Simulation summary

AlBGaInP4 [Pm] by GFN1-xTB (tight binding) -> transverse wave speed cT in a polycrystalline solid 2.489 km s⁻¹, elastic-constant Debye temperature TD 306.0 K
ordered Mg0.75Cd0.25S0.75Se0.25 [Pmmm] by MACE-MPA-0 (machine-learned potential) -> transverse wave speed cT in a polycrystalline solid 3.237 km s⁻¹, elastic-constant Debye temperature TD 398.9 K
ReWCr10 [P-1] by PET-OMat-S (machine-learned potential) -> transverse wave speed cT in a polycrystalline solid 3.443 km s⁻¹, elastic-constant Debye temperature TD 494.5 K
BaMgO2 [Pnma] by PBEsol -> transverse wave speed cT in a polycrystalline solid 2.814 km s⁻¹, elastic-constant Debye temperature TD 376.1 K
Br3IK2Pt [Amm2] by MACE-MPA-0+D3(BJ) (machine-learned potential) -> transverse wave speed cT in a polycrystalline solid 1.302 km s⁻¹, elastic-constant Debye temperature TD 131.3 K
AuCu4Pt4 [Imm2] by PET-OMAD-S (machine-learned potential) -> transverse wave speed cT in a polycrystalline solid 1.786 km s⁻¹, elastic-constant Debye temperature TD 250.6 K
CSi6Sn3 [Imm2] by PBEsol -> transverse wave speed cT in a polycrystalline solid 3.223 km s⁻¹, elastic-constant Debye temperature TD 384.0 K
As2FeHf4Zr2 [Amm2] by PET-OMat-S (machine-learned potential) -> transverse wave speed cT in a polycrystalline solid 2.385 km s⁻¹, elastic-constant Debye temperature TD 296.8 K
W2Mo2RuRhCo10 [Imm2] by PET-OMat-S (machine-learned potential) -> transverse wave speed cT in a polycrystalline solid 3.300 km s⁻¹, elastic-constant Debye temperature TD 477.7 K
FH7Lu8O8 [R3m] by SevenNet-l3i5 (machine-learned potential) -> transverse wave speed cT in a polycrystalline solid 2.380 km s⁻¹, elastic-constant Debye temperature TD 347.8 K
ordered Ta0.75Nb0.25Rh3 [Im-3m] by MACE-MPA-0 (machine-learned potential) -> transverse wave speed cT in a polycrystalline solid 3.365 km s⁻¹, elastic-constant Debye temperature TD 453.6 K
AlGaTe5 [I-4] by r²SCAN -> transverse wave speed cT in a polycrystalline solid 1.837 km s⁻¹, elastic-constant Debye temperature TD 187.1 K